Compound & Space group & System & Method & Calculated smallest direct gap [eV] \\
\hline
RbLi2P & R-3m & - & sX-LDA & 0.775 \\
boron monoselenide & R-3m, No. 166 & P = 1 GPa & DD-RSH-CAM & 4.162 \\